Simulation summary

TiPdGe (P4/nmm)
functional: LDA
remark: doubtful: it includes the strain energy of another functional's geometry
formation energy: -0.48 eV per atom